CuAu-I Ga0.5Al0.5As, Ti interstitial (Ti_i), ordered alloy by HSE06 hybrid DFT (remark: a lower state may be missing; this method missed its lab check on levels) => zero phonon line (electron capture at charge +2) 1.17 eV, relaxation energy (electron capture at charge +2) 0.14 eV, mean phonon energy (electron capture at charge +2) 29 meV, lower bound on the Huang Rhys factor (electron capture at charge +2) 5.0, classical barrier to nonradiative capture (electron capture at charge +2) 1.87 eV, emission peak if radiative (electron capture at charge +2) 1.03 eV
ordered In0.75Al0.25As in P-43m, cubic, In-site Cu (Cu_In), ordered alloy by r2SCAN+rVV10 with HSE06 band edges (remark: this method missed its lab check on levels) => zero phonon line (hole capture at charge -2) 0.73 eV, relaxation energy (hole capture at charge -2) 0.10 eV, emission width at 300 K (hole capture at charge -2) 0.17 eV
sapphire (Al2O3), Al-site Ge (Ge_Al) by r2SCAN with HSE06 band edges (remark: this method missed its lab check on levels) => zero phonon line (hole capture at charge -1) 5.40 eV, relaxation energy (hole capture at charge -1) 1.48 eV, mean phonon energy (hole capture at charge -1) 76 meV, lower bound on the Huang Rhys factor (hole capture at charge -1) 19.5, classical barrier to nonradiative capture (hole capture at charge -1) 2.59 eV, emission width at 300 K (hole capture at charge -1) 0.83 eV
N2OSi2 in Cmc21, orthorhombic, Si-site Ga (Ga_Si) by DD-RSH-CAM (remark: a lower state may be missing; this method missed its lab check on levels) => zero phonon line (electron capture at charge 0) 6.25 eV, relaxation energy (electron capture at charge 0) 1.25 eV, mean phonon energy (electron capture at charge 0) 93 meV, lower bound on the Huang Rhys factor (electron capture at charge 0) 13.4, classical barrier to nonradiative capture (electron capture at charge 0) 4.98 eV, emission peak if radiative (electron capture at charge 0) 4.99 eV
diamond cubic Si in Fd-3m, H on Si's site by DD-RSH-CAM (remark: this method missed its lab check on levels) => zero phonon line (hole capture at charge -1) 0.76 eV
h-BN in P63/mmc, hexagonal, B-site Pd (Pd_B) by r2SCAN+rVV10 with HSE06 band edges => zero phonon line (hole capture at charge -1) 3.01 eV, relaxation energy (hole capture at charge -1) 0.46 eV, mean phonon energy (hole capture at charge -1) 100 meV, lower bound on the Huang Rhys factor (hole capture at charge -1) 4.6, classical barrier to nonradiative capture (hole capture at charge -1) 3.53 eV, emission width at 300 K (hole capture at charge -1) 0.52 eV
quartz-type GeO2, Ge-site Mg (Mg_Ge) by DD-RSH-CAM => zero phonon line (electron capture at charge -1) 3.72 eV, relaxation energy (electron capture at charge -1) 1.59 eV, mean phonon energy (electron capture at charge -1) 68 meV, lower bound on the Huang Rhys factor (electron capture at charge -1) 23.5, classical barrier to nonradiative capture (electron capture at charge -1) 0.71 eV, emission peak if radiative (electron capture at charge -1) 2.12 eV
ordered Hf0.5Zr0.5O2 in Cmmm, orthorhombic, Ti interstitial (Ti_i) by HSE06 hybrid DFT (remark: a lower state may be missing; this method missed its lab check on levels) => zero phonon line (hole capture at charge +3) 2.80 eV, relaxation energy (hole capture at charge +3) 1.13 eV, mean phonon energy (hole capture at charge +3) 72 meV, lower bound on the Huang Rhys factor (hole capture at charge +3) 15.8, classical barrier to nonradiative capture (hole capture at charge +3) 0.61 eV, emission peak if radiative (hole capture at charge +3) 1.67 eV
2H-WSe2 in P63/mmc, interstitial Au by r2SCAN+rVV10 with HSE06 band edges (remark: a lower state may be missing; a charge may not be stable) => zero phonon line (hole capture at charge 0) 1.07 eV, relaxation energy (hole capture at charge 0) 0.16 eV, emission width at 300 K (hole capture at charge 0) 0.21 eV
ordered Sc0.125Al0.875N in Cm, monoclinic, Sc-site Fe (Fe_Sc), ordered alloy by r2SCAN with HSE06 band edges (remark: this method missed its lab check on levels) => zero phonon line (hole capture at charge -1) 3.92 eV, relaxation energy (hole capture at charge -1) 0.60 eV, mean phonon energy (hole capture at charge -1) 85 meV, lower bound on the Huang Rhys factor (hole capture at charge -1) 7.0, classical barrier to nonradiative capture (hole capture at charge -1) 4.62 eV, emission width at 300 K (hole capture at charge -1) 0.55 eV
O2Zr in Pca21, orthorhombic, Zr-site Cr (Cr_Zr) by r2SCAN with HSE06 band edges (remark: this method missed its lab check on levels) => zero phonon line (electron capture at charge 0) 3.42 eV, relaxation energy (electron capture at charge 0) 1.18 eV, mean phonon energy (electron capture at charge 0) 70 meV, lower bound on the Huang Rhys factor (electron capture at charge 0) 16.7, classical barrier to nonradiative capture (electron capture at charge 0) 1.07 eV, emission width at 300 K (electron capture at charge 0) 0.72 eV
cubic O3Y2 in Ia-3, cubic, Ta interstitial (Ta_i) by r2SCAN with HSE06 band edges (remark: a lower state may be missing; an unsure finite-size correction) => zero phonon line (electron capture at charge +5) 2.89 eV, relaxation energy (electron capture at charge +5) 0.98 eV, mean phonon energy (electron capture at charge +5) 55 meV, lower bound on the Huang Rhys factor (electron capture at charge +5) 17.9, classical barrier to nonradiative capture (electron capture at charge +5) 0.93 eV, emission width at 300 K (electron capture at charge +5) 0.62 eV
HfO2 in Pca21, orthorhombic, Hf-site Mn (Mn_Hf) by r2SCAN with HSE06 band edges (remark: this method missed its lab check on levels) => zero phonon line (electron capture at charge -1) 3.09 eV, relaxation energy (electron capture at charge -1) 1.40 eV, mean phonon energy (electron capture at charge -1) 65 meV, lower bound on the Huang Rhys factor (electron capture at charge -1) 21.5, classical barrier to nonradiative capture (electron capture at charge -1) 0.51 eV, emission width at 300 K (electron capture at charge -1) 0.77 eV
cubic Sc2O3 in Ia-3, W on Sc's site, on the 8a site with 6 O neighbours at a mean 2.12 Å by r2SCAN with HSE06 band edges => zero phonon line (electron capture at charge +3) 3.10 eV, relaxation energy (electron capture at charge +3) 1.03 eV, mean phonon energy (electron capture at charge +3) 87 meV, lower bound on the Huang Rhys factor (electron capture at charge +3) 11.9, classical barrier to nonradiative capture (electron capture at charge +3) 1.03 eV, emission width at 300 K (electron capture at charge +3) 0.73 eV
B-O5Ta2, Ta-site Ru (Ru_Ta) by r2SCAN with HSE06 band edges => zero phonon line (hole capture at charge -1) 2.60 eV, relaxation energy (hole capture at charge -1) 0.65 eV, mean phonon energy (hole capture at charge -1) 88 meV, lower bound on the Huang Rhys factor (hole capture at charge -1) 7.4, classical barrier to nonradiative capture (hole capture at charge -1) 1.47 eV, emission width at 300 K (hole capture at charge -1) 0.58 eV
3R-MoS2 in R3m, rhombohedral, Mo-site Ni (Ni_Mo) by r2SCAN+rVV10 with HSE06 band edges (remark: this method missed its lab check on levels) => zero phonon line (electron capture at charge 0) 0.85 eV, relaxation energy (electron capture at charge 0) 0.03 eV, emission width at 300 K (electron capture at charge 0) 0.09 eV